{"formula": "hexagonal CrBaS3", "sg": "P63/mmc", "case": "aluminum on the chromium site (AlCr), 1/6 substitution", "xc": "DFT-HSE06", "DOS near EF (about ±0.4 eV) [states/eV per atom]": 0.317, "spin polarisation of the electronic states near the Fermi level [%]": 59.46, "total magnetic moment per cell [μ_B]": 9.079, "largest single-site spin moment (m_max) [μ_B]": 2.762}
{"formula": "tetragonal InHf5", "sg": "P4/mmm", "xc": "r2SCAN+SOC", "DOS near EF (about ±0.4 eV) [states/eV per atom]": 0.991}
{"formula": "tetragonal Ni12PtSb3", "sg": "P4/mmm", "case": "zinc on the nickel site (ZnNi) (site 5 of 5), with 4.17% zinc", "xc": "DFT-r2SCAN", "DOS near EF (about ±0.4 eV) [states/eV per atom]": 1.059}
{"formula": "Co2Al3Si", "sg": "Fd-3m", "case": "neutral C interstitial, 24-atom cell", "xc": "mBEEF", "DOS near EF (about ±0.4 eV) [states/eV per atom]": 0.435}
{"formula": "RhSi2", "sg": "C2/m", "xc": "MS-PBEl", "DOS near EF (about ±0.4 eV) [states/eV per atom]": 0.261}
{"formula": "trigonal SnZrScC", "sg": "P-3m1", "case": "lutetium on the scandium site (LuSc), 1/8 substitution", "xc": "SOGGA", "DOS near EF (about ±0.4 eV) [states/eV per atom]": 0.386}
{"formula": "tetragonal InAuNi2", "sg": "P4/mmm", "xc": "DFT (LDA)", "remark": "doubtful: the average over energy may be far from the value at the Fermi level itself, and can even change the other way", "DOS near EF (about ±0.4 eV) [states/eV per atom]": 0.612}
{"formula": "trigonal ordered Hf0.75Ti0.25Se2", "sg": "P-3m1", "xc": "rVV10", "DOS near EF (about ±0.4 eV) [states/eV per atom]": 0.209}